With r2SCAN with HSE06 band edges, we obtain for interstitial Ni in InAl3P4 in P-43m (an ordered alloy) (remark: a lower state may be missing; a charge may not be stable) a highest stable charge of 2 e.
Calculations on substitutional Cu (for Co) at the B20-CoSi/WC-TaN (001)/(0001) coincidence interface, TaN Ta-terminated (1.54 nm² of interface per solute atom, surface cell ratio 8:21, relative rotation 0°, residual TaN strain -0.5% / -1.5%) with RPBE (remark: not checked against measurements; an idealized interface, with no sites tried inside the TaN; the interface was relaxed in a higher electronic state) yield a segregation energy from a substitutional site in bulk CoSi (negative if bound) (most stable site) of -0.58 eV.
With LAK on r2SCAN geometries, we obtain for a Zn atom (bonded to 5 O; 3.61 Å from the defect) at interstitial H (charge +1; as a hydroxyl; nearest metals Zn at 2.4 Å, Zn at 2.4 Å, In at 2.5 Å, In at 2.6 Å and In at 2.7 Å) in amorphous In-Ga-Zn oxide (In:Ga:Zn = 2:1:3) (remark: such values missed their lab check; a learned potential made the glass) a quadrupole coupling C_Q of ⁶⁷Zn of -9.8 MHz.
Calculations on an O atom (bonded to 1 In, 1 Ga and 2 Zn; 3.88 Å from the defect) at interstitial H (charge -1; as H on metal; nearest metals In at 1.8 Å, Zn at 2.0 Å, In at 2.6 Å, Ga at 3.0 Å and Ga at 3.2 Å) in a-In–Ga–Zn–O with cation ratio In:Ga:Zn = 4:1:1 with r²SCAN (remark: not checked against measurements; a learned potential made the glass; usually not the lowest form at this charge; without the cell's charged background, about 0.2 eV higher per unit of positive charge; with the core hole its sign may differ) yield an initial-state O 1s binding-energy shift (relative to its element's mean in the defect-free film) of -0.17 eV and an initial-state O 1s binding-energy shift (relative to the same atom without the defect) of -0.11 eV.
With r2SCAN on r2SCAN+rVV10 geometries, we obtain for a surface S atom (bonded to 3 Zn, and to Hf of the adsorbate; 0.1 Å below the adsorbate-free surface's top heavy atom; one of 2 alike) beside intact adsorbed HfCl4 on bare zinc-blende ZnS(110) (adsorbed at an areal density of 0.82/nm²) a Bader charge of S (ground state) of -0.99 e and a Bader charge of S (with the core hole, counting its charge) of -0.62 e.
With r²SCAN, we obtain for diffusion of the pair of substitutional Ru and a vacancy on Al sites along the Σ3 (111)[1-10] symmetric tilt grain boundary in CsCl-type RhAl (remark: not checked against measurements; the defect's lowest form includes an antisite, and might come apart; a path might leave an antisite behind; not relaxed in its magnetic state; a lower path may exist) a migration barrier (along [1-10]) of 1.82 eV, a migration barrier (along [11-2]) of 1.82 eV, a migration barrier in the easiest direction minus the bulk's of -1.31 eV and a migration barrier in the easiest direction minus the bulk's, plus the segregation energy of -2.58 eV.
With HISS, we obtain for the vacancy-S pair (v_{Ge}–S_{Ge}) in germanium (M_tot = 1 μ_B at q = -1, M_tot = 0 μ_B at q = -2) (remark: from an extrapolated curve; such barriers missed their lab check, and real ones can be far lower) a classical capture barrier from the configuration-coordinate curves (hole capture at charge -2) of 1.44 eV.
With r2SCAN on HSE06 geometries, we obtain for the Ca-Ca pair (Ca_{Al}–Ca_{Al}) in aluminium nitride (charge +1, spin 3/2, about C1 symmetry, nucleus: N with 3 Al at 1.90 to 1.94 Å and 1 Ca at 2.22 Å, 3.82 Å from the atom with the most spin) (remark: the ground state is unsure; in a test radical the isotropic part was over 25% off the all-electron value) an isotropic ¹⁴N hyperfine coupling a of 14.0 MHz and an axial ¹⁴N hyperfine coupling b (A∥ = a + 2b) of 11.2 MHz.
With HSE, we obtain for interstitially incorporated O close to where an amorphous Al₂O₃ film meets bixbyite-phase In₂O₃(001) (2.7 Å into the amorphous Al2O3 from interface 2, bonded to 1 Al + 1 In + 1 O at charge +2, bonded to 3 Al at charge -2) (remark: one site in one model; one charge is only metastable; the defect moves or rebonds away from this site; not converged with the cell's size; its depth differs with its charge; this method missed its lab check; includes rebonding) a vertical level above valence band of bixbyite In2O3 (charge -2 to -1) of 1.23 eV, a relaxation energy after the vertical transition (charge -2 to -1) of 1.41 eV and a mass-weighted displacement ΔQ between the charge states (-1/-2) of 6.1 amu^½ Å.
Calculations on the aqueous cleavage of the B-O bond of B(OH)2-OSi(OH)3 (a cluster model of borosilicate glass) by H3PO4 (4 further explicit waters, etchant at 1 mol/L, associative path) with ωB97M-V/C-PCM//B3LYP-D4 (remark: this method missed its lab check; the change with temperature is unreliable) yield a log10 of the Eyring rate per bond in s⁻¹ (80 °C, 1 mol/L of etchant) of 2.8 and a log10 of the Eyring rate per bond in s⁻¹ (160 °C, 1 mol/L of etchant) of 2.6.
Calculations on H at an interstitial site in amorphous In-Si oxide (In:Si = 5:1 at. ratio) (155-atom supercell, sample 5) with HSE06 + transition-state theory with r2SCAN prefactors (remark: a learned potential made the glass; the activation energy is too high, to judge by measurements on In-Ga-Zn oxides) yield a log10 of the defect's diffusivity in cm²/s (charge +1, at 100 °C) of -17.0, a log10 of the defect's diffusivity in cm²/s (charge +1, at 200 °C) of -13.7, a log10 of the defect's diffusivity in cm²/s (charge +1, at 300 °C) of -11.6 and a log10 of the defect's diffusivity in cm²/s (charge +1, at 400 °C) of -10.0.
Calculations on W migration by the vacancy mechanism in MoC in P-6m2 (on Mo's site, paired with a vacancy of Mo, rich limits set by the pure elements or spontaneous vacancies, ignoring other compounds) with PBEsol on r2SCAN geometries (remark: the same calculation in r2SCAN missed its lab check; diffusion in real samples may be far faster) yield an activation energy of diffusion with equilibrium vacancies (Mo-rich) of 9.79 eV and an activation energy of diffusion with equilibrium vacancies (C-rich) of 9.34 eV.
With BEEF-vdW on rescaled rev-vdW-DF2 geometries, we obtain for Rh in place of one Si atom in the top plane of the Si/Ti-terminated C54-TiSi2(131) surface (axes a < b < c) (remark: the same calculation in rev-vdW-DF2 missed its lab check on pure metals) a substitution energy (Rh taken from solid Rh, Si returned to solid Si) of 0.31 eV and a segregation energy (from the like site 4.6 Å deep, negative if this site is favored) of -0.69 eV.
With HSE, we obtain for HfO₂ (polar orthorhombic, No. 29) doped with Ca and Mo on 3.12% and 3.12% of the cation sites respectively (stress-free, Hf₃₀CaMoO₆₄ SQS supercell, one configuration) (remark: not checked against measurements) a calculated band gap (counting any defect levels) of 3.27 eV.
Calculations on gaseous WO2 (name: tungsten dioxide) with CCSD(T)//ωB97X-D3(BJ) (remark: spin-contaminated) yield an adiabatic electron affinity of 2.07 eV.
With binary-encounter-Bethe (BEB) theory on G0W0 levels//ωB97X-D3(BJ), we obtain for gaseous SiHI2 (name: diiodosilyl radical) (remark: not checked against measurements) an electron energy at the peak of the ionization cross section of 52 eV.
Calculations on intact adsorbed CH2 on bare Ir(111) surface (adsorbed at an areal density of 0.98/nm²) with r2SCAN on r2SCAN+rVV10 geometries (remark: at best metastable, as a reacted form is lower) yield a work function with the adsorbate of 5.35 eV.
With binary-encounter-Bethe (BEB) theory on G0W0 levels//ωB97X-D3(BJ), we obtain for gaseous Si(NMe2)3(NEtMe) (name: tris(dimethylamino)(ethylmethylamino)silane) (remark: not checked against measurements) a total electron-impact ionization cross section at 8 eV of 0.00715 Å², a total electron-impact ionization cross section at 10 eV of 1.14 Å², a total electron-impact ionization cross section at 12 eV of 2.49 Å², a total electron-impact ionization cross section at 15 eV of 6.28 Å², a total electron-impact ionization cross section at 20 eV of 15.3 Å² and a total electron-impact ionization cross section at 30 eV of 28.5 Å².
With PBEsol ΔSCF on r2SCAN+rVV10 geometries, we obtain for a C atom (in C5H7O2; bonded to 3 H and C; one of 2 alike) of reacted acetylacetone (enol) (split into C5H7O2 (on In) and H (on O)) on fluorinated bixbyite In2O3(111), with 3.4 bridging F per nm² (coverage 0.56 per nm²) (remark: its lab check passed, but had no case like this; other products may be lower) a core-level C 1s binding energy (from the vacuum level of the adsorbate-free surface, calibrated to one measured line) of 290.18 eV.
Calculations on an interstitial Br atom (Brᵢ) in calcium difluoride in Fm-3m, No. 225 (at the global minimum of its migration energy profile) with HSE (remark: not checked against measurements) yield a relaxation volume (charge -1, Fermi level at the valence band top) of 40.4 Å³ and a relaxation volume (charge -1, Fermi level at the conduction band bottom) of 28.2 Å³.
With HSE06 on r2SCAN geometries, we obtain for hexagonal SiC (4H, P6₃mc) with 3.0×10²¹ Pb atoms/cm³ occupying 6.25% of the C positions (periodic supercell, dopant charge state q = 0, h site next to 4 Si, undoped r2SCAN cell parameters, site point group 3m, SOC not included) (remark: not checked against measurements; the structure may be peculiar to so small a cell; another form is close in energy, and other methods may prefer it; the doped cell is a semimetal) a calculated mean energy of the third-lowest impurity band in the gap (above the valence band edge) of 2.25 eV, a calculated bottom of the third-lowest impurity band in the gap (above the valence band edge) of 1.80 eV, a calculated top of the third-lowest impurity band in the gap (above the valence band edge) of 3.47 eV, a filling of the third-lowest impurity band in the gap of 89 %, a share on Pb of the third-lowest impurity band in the gap of 30 % and a share on Pb's neighbors of the third-lowest impurity band in the gap of 25 %.
Calculations on solid Mn(C5H5)(C3F4)(CO)2 (C3F4 has SMILES FC(F)=C=C(F)F) (2 formula units per primitive cell of the P-1 molecular crystal) with rev-vdW-DF2 (remark: this method missed its lab check on differences between like compounds; melting and decomposition are ignored; this method overstates metal-organics' vapor pressures, on average over tenfold; this functional's sublimation energies depend on the pseudopotentials) yield a log10 of the vapor pressure in Pa (0 °C) of -0.7, a log10 of the vapor pressure in Pa (25 °C) of 0.7, a log10 of the vapor pressure in Pa (50 °C) of 2.0, a log10 of the vapor pressure in Pa (100 °C) of 3.9 and a sublimation temperature at a vapor pressure of 1 Torr of 327 K.
With ωB97M-V//ωB97X-D3(BJ), we obtain for the gas-phase formation of Ti(CH₃CH₂O)F₃ and HF from TiF₄ and CH₃CH₂OH by protonolysis a Eckart tunneling factor at the highest transition state (100 °C) of 1.1, a Eckart tunneling factor at the highest transition state (200 °C) of 1.1, a Eckart tunneling factor at the highest transition state (300 °C) of 1 and a Eckart tunneling factor at the highest transition state (400 °C) of 1.
Calculations on the reaction O(surface) + F2(g) → 2 F(surface) + 1/2 O2(g) on pristine rutile SnO₂(110) after substitution of 2 F for each of 7.0 O/nm² (1.29 nm^2 surface supercell) with rev-vdW-DF2//r2SCAN+rVV10 (remark: not checked against measurements; a rebuilt layer, which a real surface needn't reach; sensitive to the slab's thickness) yield a mean reaction energy (from zero up to this coverage) of -4.06 eV.
With HISS, we obtain for the vacancy-S pair (v_{Ga}–S_{O}) in β-gallium sesquioxide (Ga site: 4-fold O coordination, mean distance 1.84 Å, O site: 3-fold Ga coordination, mean distance 1.87 Å, net moment 0 μB (q = +3) and 1 μB (q = +2)) (remark: it has rearranged away from the named sites; the same atoms are lower as another defect; one charge is never the lowest (negative U); the host also self-traps holes; such values missed their lab check) a vertical emission energy if radiative (hole capture at charge +2) of 2.38 eV.
With r²SCAN, we obtain for a Zn atom (bonded to 6 O; 3.48 Å from the defect) at an O vacancy holding one H (charge -1; as H on metal; the missing O was bonded to 1 In and 2 Zn; nearest metals Zn at 1.8 Å, In at 1.9 Å, Zn at 1.9 Å, In at 3.1 Å and Ga at 3.5 Å) in a-In–Ga–Zn–O with cation ratio In:Ga:Zn = 3:1:2 (remark: not checked against measurements; a learned potential made the glass; it may ionize in a larger cell; metals trap two of the electrons, and in HSE06 such forms are almost never as stable as charge +1; without the cell's charged background, about 0.2 eV higher per unit of positive charge; with the core hole its sign may differ) an initial-state Zn 1s binding-energy shift (relative to its element's mean in the defect-free film) of -0.38 eV and an initial-state Zn 1s binding-energy shift (relative to the same atom without the defect) of -0.05 eV.
Calculations on an O atom (bonded to 3 In; 3.13 Å from the defect) at interstitial H (charge +1; as a hydroxyl; nearest metals Zn at 2.4 Å, In at 2.7 Å, In at 2.8 Å, Zn at 2.9 Å and Ga at 3.2 Å) in amorphous In-Ga-Zn oxide (In:Ga:Zn = 1:4:1) with r²SCAN (remark: not checked against measurements; a learned potential made the glass; without the cell's charged background, about 0.2 eV higher per unit of positive charge; with the core hole its sign may differ) yield an initial-state O 1s binding-energy shift (relative to its element's mean in the defect-free film) of -0.56 eV and an initial-state O 1s binding-energy shift (relative to the same atom without the defect) of 0.14 eV.
With r²SCAN, we obtain for the 13 O atoms (those within 4 Å of the defect) at an O vacancy with one H 2.1 Å away (charge -1; as H on metal; the missing O was bonded to 2 Ga and 1 Zn; the metals nearest to the vacant site are Ga at 1.4 Å, Ga at 1.4 Å, Zn at 1.9 Å, Ga at 3.8 Å and In at 3.8 Å) in reduced-density amorphous InGaZnO₄ (ρ = 5.24 g cm⁻³) (remark: not checked against measurements; a learned potential made the glass; metals trap two of the electrons, and in HSE06 such forms are almost never as stable as charge +1; without the cell's charged background, about 0.2 eV higher per unit of positive charge) a mean initial-state O 1s binding-energy shift (relative to the same atoms without the defect) of -0.12 eV.
With r2SCAN on HSE06 geometries, we obtain for As on Si's site next to Mg on Si's site in 4H-SiC in P63mc (4H polytype, charge +1, spin 1, on the hexagonal site of Si and the quasi-cubic site of Si, about Cs symmetry, nucleus: C with 3 Si at 1.84 to 1.85 Å and 1 Mg at 2.11 Å, 3.49 Å from the atom with the most spin, mean of 2 alike) (remark: in a test radical the isotropic part was over 25% off the all-electron value) an isotropic ¹³C hyperfine coupling a of 24.5 MHz and an axial ¹³C hyperfine coupling b (A∥ = a + 2b) of 16.2 MHz.
With r2SCAN with half a core hole, we obtain for an O atom (neighbours Ga at 1.88 Å (which has 4 O), Ga at 1.88 Å (5 O), Ga at 2.05 Å (6 O)) in amorphous gallium-zinc oxide (5:1 Ga:Zn) (lower-energy rearrangement of defect-free quenched sample 2, with a broadening of 1 eV, photon energies calibrated to the peak measured for ZnO) (remark: not checked against measurements; a learned potential made the glass) a peak cross-section of the O K-edge absorption (1st of 2 peaks) of 1.21 Mb and a peak cross-section of the O K-edge absorption (2nd of 2 peaks) of 0.41 Mb.
With optB88-vdW on rev-vdW-DF2 geometries, we obtain for an ordered monolayer of the amine C10H6F17N (R-NH2 → RNH2*, R = 1H,1H,2H,2H-perfluorodecyl) on clean nickel (111) surface (2.4 molecules per square nanometre, with 1 in the computational cell) (remark: this kind of calculation missed its lab check; such changes were mostly too negative; noisy by about 0.05 eV) a change in work function on coating of -1.15 eV.
With transition-state theory with Eckart tunneling on PBE0-D3(BJ)//ωB97X-D3(BJ), we obtain for the ligand exchange Pt(acac)2 + SiH₂Cl₂ → PtH(acac) + SiHCl₂OC(CH₃)(CHC(CH₃)(O)) in the gas phase (acac: acetylacetonate) (remark: not checked against measurements) a log10 of the rate constant in cm³ molecule⁻¹ s⁻¹ (100 °C, high-pressure limit) of -28.8, a log10 of the rate constant in cm³ molecule⁻¹ s⁻¹ (200 °C, high-pressure limit) of -25.8, a log10 of the rate constant in cm³ molecule⁻¹ s⁻¹ (300 °C, high-pressure limit) of -23.9 and a log10 of the rate constant in cm³ molecule⁻¹ s⁻¹ (400 °C, high-pressure limit) of -22.5.